r²SCAN predicts that Co3Be2Ge (cobalt beryllium germanide) (P-3m1) has a field gradient Vzz (Be) of 0.04 ×10²¹ V/m², a field gradient's asymmetry (Be) of 0.00, a quadrupole coupling size (Be) of 0.052 MHz, a highest NQR line (Be) of 0.026 MHz, a field gradient Vzz (Ge) of 0.40 ×10²¹ V/m² and a field gradient's asymmetry (Ge) of 0.00.

r²SCAN gives the Y-Ni-Al compound YNi2Al2 (I4/mmm) a field gradient Vzz (Y) of 2.63 ×10²¹ V/m² and a field gradient's asymmetry (Y) of 0.00.

r²SCAN+rVV10 predicts that Ge2SiAs3 (C2/m) has a field gradient Vzz (Si) of -1.35 ×10²¹ V/m² and a field gradient's asymmetry (Si) of 0.06.

r²SCAN predicts that the Cu-In-Ga compound Cu2InGa2 (P6_3/mmc) has a field gradient Vzz (Cu) of -2.97 ×10²¹ V/m², a field gradient's asymmetry (Cu) of 0.00, a quadrupole coupling size (Cu) of 15.8 MHz, a highest NQR line (Cu) of 7.91 MHz, a field gradient Vzz (In) of 7.13 ×10²¹ V/m² and a field gradient's asymmetry (In) of 0.00.